Task: estimate the PET-MAD-S 1.6 (machine-learned potential) result for Ge3 Si5 [#160].
Answer: E_form 0.01 eV per atom

Q: What does DFT-PBEsol give for Ga2 Ge1 Mg1 N4 [#121]?
A: The E_form is -0.65 eV per atom.

Task: estimate the PET-OMAD-S (machine-learned potential) result for Ag1 Sn1 Y2 [#123].
Answer: E_form -0.57 eV per atom

Q: What does MACE-MPA-0 (machine-learned potential) give for Nb1 P2 Ti1 [#164]?
A: The E_form is -1.07 eV per atom.

Task: estimate the PET-OMat-S (machine-learned potential) result for Au2 Ti1 [#139].
Answer: E_form -0.47 eV per atom

Q: What does AM05 give for BaSbAs [P3m1]?
A: The E_form is -0.72 eV per atom.

Q: What does DFT-PBEsol give for La1 Ni1 Pt1 Si1 [#160]?
A: The E_form is -0.86 eV per atom.

Task: estimate the PET-MAD-S 1.6 (machine-learned potential) result for SrMg2Bi2 [P-3m1].
Answer: E_form -0.77 eV per atom

Q: What does vdW-DF-cx give for CuSi2P3 [Imm2]?
A: The E_form is -0.18 eV per atom.

Task: estimate the DFT (LDA) result for Al1 C1 In1 Sc2 [#123].
Answer: E_form -0.58 eV per atom

Task: estimate the N12 result for Ba2 Ca1 Mo1 O6 [#12].
Answer: E_form -2.66 eV per atom

Task: estimate the DFT-PBEsol result for C3 Mo1 V1 W1 [#174].
Answer: E_form -0.20 eV per atom

Q: What does DFT-PBEsol give for VNi8 [I4/mmm]?
A: The E_form is -0.14 eV per atom.

Q: What does r²SCAN+rVV10 give for Sn2TiTe6 [C2/m]?
A: The E_form is -0.35 eV per atom.

Task: estimate the DFT-PBEsol result for Hf1 Ni2 Zr3 [#99].
Answer: E_form -0.28 eV per atom

Task: estimate the DFT-PBEsol result for Cd3 Mg2 S1 Te4 [#160].
Answer: E_form -0.62 eV per atom